First-principles data

BaAg$_{2}$RuBr$_{8}$ (P$\bar{1}$) was studied in r2SCAN+rVV10, where its monolayer thickness excluding van der Waals radii equals 3.52 Å, its interlayer spacing in the crystal equals 5.80 Å and its d$_{min}$ (interlayer, atom to atom) equals 3.61 Å.

Nb$_{2}$SeBr$_{3}$ (C2/m) was studied in r2SCAN+rVV10, where its monolayer thickness excluding van der Waals radii equals 3.87 Å, its layer strain upon isolation from the bulk equals 0.0 %, its interlayer spacing in the crystal equals 6.80 Å and its d$_{min}$ (interlayer, atom to atom) equals 3.71 Å.

AgTiPS$_{5}$ (P$\bar{1}$) was studied in r2SCAN+rVV10, where its monolayer thickness excluding van der Waals radii equals 6.38 Å, its interlayer spacing in the crystal equals 6.65 Å and its d$_{min}$ (interlayer, atom to atom) equals 3.37 Å.

TiVSe$_{4}$ (C2/m) was studied in r2SCAN+rVV10, where its monolayer thickness excluding van der Waals radii equals 3.11 Å, its interlayer spacing in the crystal equals 6.10 Å and its d$_{min}$ (interlayer, atom to atom) equals 3.61 Å.

AgBiP2Se6 (R-3) was studied in r2SCAN+rVV10, where its monolayer thickness excluding van der Waals radii equals 3.58 Å, its layer strain upon isolation from the bulk equals 0.0 %, its interlayer spacing in the crystal equals 6.67 Å and its d$_{min}$ (interlayer, atom to atom) equals 3.77 Å.

germanium diphosphide (GeP$_{2}$) (Pbam) was studied in r2SCAN+rVV10, where its monolayer thickness excluding van der Waals radii equals 5.62 Å, its interlayer spacing in the crystal equals 7.24 Å and its d$_{min}$ (interlayer, atom to atom) equals 3.21 Å.

Within r2SCAN+rVV10, HfTe3 (Cmcm) is found to have a monolayer thickness excluding van der Waals radii of 6.73 Å, an interlayer spacing in the crystal of 10.22 Å and a d$_{min}$ (interlayer, atom to atom) of 4.04 Å.

AlPoI (P2$_{1}$/c) was studied in r2SCAN+rVV10, where its monolayer thickness excluding van der Waals radii equals 5.08 Å, its interlayer spacing in the crystal equals 7.33 Å and its d$_{min}$ (interlayer, atom to atom) equals 4.13 Å.

Within r2SCAN+rVV10, iron(II) thiocyanate (Fe(SCN)$_{2}$) (C2/m) is found to have a monolayer thickness excluding van der Waals radii of 3.23 Å, an interlayer spacing in the crystal of 5.89 Å and a d$_{min}$ (interlayer, atom to atom) of 3.56 Å.

Within r2SCAN+rVV10, MnZrS4 (P2/m) is found to have a monolayer thickness excluding van der Waals radii of 2.88 Å, a layer strain upon isolation from the bulk of 0.0 %, an interlayer spacing in the crystal of 5.75 Å and a d$_{min}$ (interlayer, atom to atom) of 3.53 Å.

NaAs$_{4}$O$_{6}$Br (Pnma) was studied in r2SCAN+rVV10, where its monolayer thickness excluding van der Waals radii equals 7.86 Å, its layer strain upon isolation from the bulk equals -0.6 %, its interlayer spacing in the crystal equals 9.34 Å and its d$_{min}$ (interlayer, atom to atom) equals 3.22 Å.

Within r2SCAN+rVV10, copper ditelluride (CuTe$_{2}$) (P$\bar{3}$m1) is found to have a monolayer thickness excluding van der Waals radii of 3.31 Å, a layer strain upon isolation from the bulk of -10 %, an interlayer spacing in the crystal of 5.09 Å and a d$_{min}$ (interlayer, atom to atom) of 3.26 Å.